Computed values

TbMg (Pm-3m)
functional: r²SCAN
remark: 4f moments left out
net magnetization: 0.0 μ_B/atom

CsZnAs (Imma)
functional: r²SCAN
V/N: 35 Å³/atom